DFT results

| formula | case | functional | remark | result |
|---|---|---|---|---|
| Na-B co-doped wurtzite ZnO with 16.7% Na and 16.7% B on the cation sites | stress-free, one quasi-random Zn32Na8B8O48 cell, single domain | PBEsol | the same calculation in r2SCAN+rVV10 missed its lab check | 33 component of the piezoelectric strain tensor d 13.3 pm/V; 31 component of the piezoelectric strain tensor d -5.6 pm/V; 15 component of the piezoelectric strain tensor d -11.6 pm/V; clamped-film piezoelectric coefficient d33,f along c 8.19 pm/V |
| wurtzite ZnO:Na (8.33% of cation sites) with compensating O vacancies (4.17% of O sites) | stress-free, one quasi-random Zn44Na4O46 cell, single domain | HSE06 | the same calculation in r2SCAN+rVV10 missed its lab check | 33 component of the piezoelectric strain tensor d 10.5 pm/V; 31 component of the piezoelectric strain tensor d -5.1 pm/V; 15 component of the piezoelectric strain tensor d -11.0 pm/V; clamped-film piezoelectric coefficient d33,f along c 5.80 pm/V |
| Li-Ta co-doped wurtzite GaN with 4.17% Li and 4.17% Ta on the cation sites | stress-free, one quasi-random Ga44Li2Ta2N48 cell, single domain | r²SCAN+rVV10 | this method missed its lab check | 33 component of the piezoelectric strain tensor d 3.3 pm/V; 31 component of the piezoelectric strain tensor d -1.6 pm/V; 15 component of the piezoelectric strain tensor d -3.2 pm/V; clamped-film piezoelectric coefficient d33,f along c 2.42 pm/V |
| wurtzite GaN with Ca on 18.8% of the cation sites and compensating vacancies on 6.25% of the N sites | stress-free, one quasi-random Ga39Ca9N45 cell, single domain | r²SCAN+rVV10 | this method missed its lab check | 33 component of the piezoelectric strain tensor d 6.9 pm/V; 31 component of the piezoelectric strain tensor d -3.1 pm/V; 15 component of the piezoelectric strain tensor d -5.3 pm/V; clamped-film piezoelectric coefficient d33,f along c 4.72 pm/V |
| Sn-doped wurtzite ZnO with Sn on 2.08% of cation sites and charge-compensating vacancies on 2.08% of cation sites | stress-free, one quasi-random Zn46SnO48 cell, single domain | r2SCAN | the same calculation in r2SCAN+rVV10 missed its lab check | 33 component of the piezoelectric strain tensor d 14.1 pm/V; 31 component of the piezoelectric strain tensor d -6.2 pm/V; 15 component of the piezoelectric strain tensor d -12.4 pm/V; clamped-film piezoelectric coefficient d33,f along c 7.41 pm/V |
| polar orthorhombic Hf0.5Zr0.5O2 (space group Pca2_1) with 12.5% of the cations replaced by Gd and 6.25% of the anions replaced by F | stress-free, one quasi-random Hf14Zr14Gd4O60F4 cell, single domain, axis 1 the long one and 3 along the polarization as counted from fluorite | LDA | not checked against measurements | 33 component of the piezoelectric strain tensor d -3.2 pm/V; 31 component of the piezoelectric strain tensor d -0.4 pm/V; 32 component of the piezoelectric strain tensor d -2.1 pm/V; 15 component of the piezoelectric strain tensor d -1.0 pm/V; 24 component of the piezoelectric strain tensor d 8.4 pm/V; clamped-film piezoelectric coefficient d33,f along c -4.09 pm/V |
| polar orthorhombic Hf0.5Zr0.5O2 (space group Pca2_1) with 6.25% of the cations replaced by Al and 3.12% of the anions replaced by Cl | stress-free, one quasi-random Hf15Zr15Al2O62Cl2 cell, single domain, axis 1 the long one and 3 along the polarization as counted from fluorite | HSE06 | not checked against measurements; uncertain, as one strain is very soft | 33 component of the piezoelectric strain tensor d -3.3 pm/V; 31 component of the piezoelectric strain tensor d -13.5 pm/V; 32 component of the piezoelectric strain tensor d -1.6 pm/V; 15 component of the piezoelectric strain tensor d -13.6 pm/V; 24 component of the piezoelectric strain tensor d 2.6 pm/V |